{"compound": "diamond cubic silicon", "space_group": "Fd3̄m", "system": "substitutional germanium next to nitrogen in an interstitial position, charge -1, C1 symmetry, local vibrational mode: the highest of 2, an asymmetric Si-N-Si stretch", "method": "HSE06 at r2SCAN's lattice", "harmonic mode frequency ω (64-site supercell, Brillouin zone sampled at one point) [1/cm]": 1206}
{"compound": "amorphous SiO2 with 4.1 OH per nm²", "system": "band of the skeletal bend at N bonded to two C and Si (mixed with the skeletal bend at Si bonded to two C, N and O; one mode per cell) at the reacting site after the step O-H* + SiMe3(NMe2) → O-SiMe2(NMe2)* + CH4, 1.5 nm² cell", "method": "r2SCAN+rVV10", "remark": "such values missed their lab check in r2SCAN+rVV10; one small patch, and a learned potential made the glass; noisy force constants; the product may have lower forms; less sure, as it couples to atoms that were held", "ν̃_harm [1/cm]": 435, "harmonic frequency with H replaced by D [1/cm]": 379}